We ran PBEsol+D3(BJ) on trigonal BaAlSiH (P3m1) (with +0.5% equibiaxial strain parallel to (0001) in the ordered crystal's frame) and found that its calculated width of the largest electronic gap close to E_F is 0.659 eV and its calculated HOMO-LUMO energy gap ΔE_HL is 0.659 eV.